DFT results

Q: What does BEEF-vdW give for Mg2NiSO3 in Amm2 (remark: doubtful: the cell and its end members may not have kept one structure)?
A: The excess enthalpy over a mechanical mixture of Cmmm Mg₂NiO₄ and Cmmm Mg₂NiS₄ is -13.14 meV/atom.

Q: What does mBEEF give for the point defect Br_S in UPS in P4/nmm, #129 (12.5% Br)?
A: The electronic density of states near the Fermi level (within about 0.4 eV) is 1.493 states/eV per atom, the spin polarisation of the electronic states near the Fermi level is 81.41 %, the net spin magnetisation per cell is 19.77 μ_B and the highest spin magnetic moment among all atomic sites is 2.413 μ_B.

Task: estimate the rMS-RPBEl result for Ti₂Ni in Fd3̄m, #227 (remark: doubtful: it includes the strain energy of another functional's geometry).
Answer: heat of formation -0.3 eV per atom
When Ti2Ni (Fd-3m) is measured, the formation enthalpy is -80.4 kJ/mol (298 K).

Task: estimate the HSE12s result for the (010) surface of CaZnAs in C2/m (10.5 Å film).
Answer: VBM depth below vacuum 3.6 eV

Task: estimate the sX-LDA result for RaI4 in P-1.
Answer: calculated widest DOS gap near the Fermi level E_F 2.025 eV and calculated energy separation between the highest filled and lowest empty states 2.025 eV

Q: What does DFT-PBEsol give for the point defect V_Zn⁰ (site 2 of 2) in Cd₂HgZn₂S₅ in Cm, #8 (30-atom cell) (remark: doubtful)?
A: The net spin magnetisation per cell is 0.306 μ_B and the highest spin magnetic moment among all atomic sites is 0.041 μ_B.

Q: What does hybrid DFT (HSE06) give for the BaMgPtGe₂ (100) surface in I4̄m2, #119 (6.6 Å film)?
A: The E_vac − E_F is 3.4 eV.

Q: What does SevenNet-0 (machine-learned potential) give for ZnSnWO₆ in P3̄1c, #163?
A: The cell volume per atom is 12 Å3/atom.

Task: estimate the SevenNet-l3i5 (machine-learned potential) result for the point defect Cu_In⁰ in CuInSn in P4/nmm, #129 (24-atom cell, from the pure elements).
Answer: energy of formation 0.6 eV

Q: What does hybrid DFT (HSE06) give for GeSi₃ in P4̄m2, #115?
A: The calculated direct gap E_g,dir is 1.170 eV.

Task: estimate the LAK result for Sn3Si5 in P3m1 (remark: doubtful).
Answer: electronic density of states near the Fermi level (within about 0.4 eV) 0.145 states/eV per atom

Task: estimate the r2SCAN+SOC result for the V₅Mo₄Rh (101) surface in P4/mmm, #123 (8.9 Å film).
Answer: calculated electronic band gap 0.0 eV

Q: What does r2SCAN+rVV10 give for the point defect V_Zn⁰ (site 2 of 5) in CdZn₅S₅Se in Cm, #8 (36-atom cell)?
A: The calculated widest DOS gap near the Fermi level E_F is 2.197 eV and the calculated energy separation between the highest filled and lowest empty states is 0.000 eV.

Task: estimate the hybrid DFT (HSE06) result for the point defect As_S (site 2 of 3) in Cu₂ZnSnS₃Se in P1, #1 (1 in 12).
Answer: calculated widest DOS gap near the Fermi level E_F 0.820 eV

Q: What does hybrid DFT (HSE06) give for the Mg₃La₃AuIn₂ (101̄0) surface in P6̄2m, #189 (19.9 Å film)?
A: The E_vac − E_F is 2.9 eV.

Task: estimate the GW (G₀W₀@PBE) result for the point defect Oᵢ⁰ in In₂AlP₂As in Cm, #8 (36-atom cell).
Answer: calculated widest DOS gap near the Fermi level E_F 1.506 eV and calculated energy separation between the highest filled and lowest empty states 1.506 eV

Q: What does GAM give for Y₄In₂O in P2₁/m, #11?
A: The electronic density of states near the Fermi level (within about 0.4 eV) is 0.798 states/eV per atom.

Q: What does hybrid DFT (HSE06) give for Rb₂PtAs₂ in C2/c, #15?
A: The lattice parameter a is 6.787 Å, the b lattice parameter is 14.58 Å and the cell length c is 6.374 Å.

Q: What does rMS-RPBEl give for Mo₂Pt₄Ni₃ in C2/m, #12?
A: The calculated electronic band gap is 0.0 eV.

Q: What does HSE12 give for Sc₃SiSe in P2₁/m, #11?
A: The calculated electronic band gap is 0.0 eV.

Task: estimate the hybrid DFT (HSE06) result for the Bi₂S₂Se (010) surface in Immm, #71 (11.1 Å film).
Answer: mean nearest-neighbor separation 2.636 Å, film thickness t from the outermost nuclear positions 8.490 Å and minimum interatomic distance 2.552 Å

Task: estimate the DFT (r2SCAN) result for In₆P₄SbAs in C222, #21.
Answer: m_h* (harmonic average over directions) 0.104 m0, highest zone-center phonon frequency of the computed cell 320.3 1/cm and excess enthalpy over a mechanical mixture of I4̄m2 In₃P₂As and I4̄m2 In₃P₂Sb 2.640 meV/atom

Task: estimate the MACE-MPA-0 (machine-learned potential) result for the point defect In_Ti in Cu3Au-type TiPt₃ (1 in 8).
Answer: substitution energy 1.4 eV

Task: estimate the WC result for the CrAl₃ (0001) surface in P6₃/mmc, #194 (4.5 Å film).
Answer: net magnetic moment μ 0.6 μB/atom

Q: What does DFT (r2SCAN) give for the point defect Cr_Si in orthorhombic barium orthosilicate in Pnma, #62 (1 in 4)?
A: The net spin magnetisation per cell is 2 μ_B and the highest spin magnetic moment among all atomic sites is 1.549 μ_B.

Task: estimate the DFT (LDA) result for the point defect Sb_Si (next to 3 Si, 5 Ta and 2 V) in Ta₄V₂Si₅ in C2/c, #15 (1 in 20) (remark: doubtful: it includes the strain energy of another functional's geometry).
Answer: substitution energy 2.5 eV

Q: What does DFT-PBEsol give for a substitutional Zn impurity at the B site (next to 2 N) in tetragonal B₅N₂P₂As in I4̄m2, tetragonal (1 out of 25)?
A: The substitution energy is 0.4 eV.

Q: What does DFT-PBEsol give for Ag₇Cu₂ in C2/m, #12?
A: The calculated electronic band gap is 0.0 eV.

Q: What does MS-B86bl give for the point defect V_S⁰ (site 3 of 4) in NbW₂MoS₈ in Pmm2, #25 (24-atom cell)?
A: The electronic density of states near the Fermi level (within about 0.4 eV) is 0.178 states/eV per atom.

Q: What does r2SCAN+SOC give for the Ta₂AuAl (100) surface in I4/mmm, #139 (7.8 Å film)?
A: The calculated electronic band gap is 0.0 eV.

Task: estimate the DFT-PBEsol result for CsRbScAgF6 in R3 (remark: doubtful: the cell and its end members may not have kept one structure).
Answer: excess enthalpy over a mechanical mixture of R3̄ Rb₂ScAgF₆ and R3̄ Cs₂ScAgF₆ 2.282 meV/atom

Task: estimate the DFT (LDA) result for the Sc₂ZrGa₂ (101) surface in P4/mbm, #127 (12.3 Å film) (remark: doubtful: the cells may differ in a second way, such as a distortion that only some of them made, so their differences needn't come from the stated change).
Answer: electronic density of states near the Fermi level (within about 0.2 eV) 1.130 states/eV per atom